According to DSH, Zn$_4$CdS$_3$Se$_2$ (R3m) (lattice fixed to that of MgZn$_4$S$_3$Se$_2$) has a calculated E$_g$ of 2.9 eV.

According to BLYP, Zn3CdAl4As4O4 (P1) (remark: doubtful: it includes the strain energy of another functional's geometry) has a ΔH$_{mix}$ relative to ZnAlAsO (Pca21) and CdAlAsO (Pca21) of 0.802 meV/atom.